First-principles data

| compound | case | method | remark | result |
|---|---|---|---|---|
| isolated slab with 6 metal-atom layers built from bulk antipolar Pbca ZrO2 in the (100) orientation | orientation given for a 10.1 × 5.3 × 5.1 Å bulk cell, each surface carrying 2 adsorbed H2O per 27 Å² | r2SCAN+rVV10 | this method missed its lab check | surface energy σ (mean of both faces, relative to the crystal and free H2O at 0 K) -0.09 J/m2; integral adsorption energy per H2O, starting from the uncovered film (negative for exothermic uptake) -1.844 eV |
| slab model of the orthorhombic Pbcn Hf0.5Zr0.5O2 (010) surface (free-standing, 6 cation layers) | indices defined for lattice constants 4.9, 5.7, 5.2 Å, hafnium and zirconium occupying alternate planes, double-sided adsorption with 1 H2O per side in a 26 Å² cell | HSE06 on r2SCAN+rVV10 geometries | the same calculation in r2SCAN+rVV10 missed its lab check; it may have no barrier to the lower form; only metastable | surface energy σ (mean of both faces, relative to the crystal and free H2O at 0 K) 0.57 J/m2; integral adsorption energy per H2O, starting from the uncovered film (negative for exothermic uptake) -1.215 eV |
| substrate-free HfO2 film 5 cation layers thick, cut parallel to the (101) plane of the tetragonal P42/nmc crystal | orientation given for a 3.6 × 3.6 × 5.2 Å bulk cell, each surface carrying 1 adsorbed NH3 per 45 Å² | one-shot HSE06 on r2SCAN+rVV10 orbitals and geometries | not checked against measurements; it may have no barrier to the lower form; only metastable | surface energy σ (mean of both faces, relative to the crystal and free NH3 at 0 K) 0.77 J/m2; total energy referenced to the bulk monoclinic (P21/c) crystal and isolated NH3 molecules at T = 0 K 369.2 meV per cation; integral adsorption energy per NH3, starting from the uncovered film (negative for exothermic uptake) -1.218 eV |